Rh2In3 (P-3m1, no. 164) by r²SCAN -> nearest neighbours (Rh–In) 2.72 Å
Cu2HgSiTe2S2 (C2, no. 5) by r²SCAN -> elastic constant (C44) 36.6 GPa, elastic constant (C55) 24.0 GPa, elastic constant (C66) 36.9 GPa, elastic constant (C15) -12.3 GPa, elastic constant (C25) 2.7 GPa, elastic constant (C35) 7.7 GPa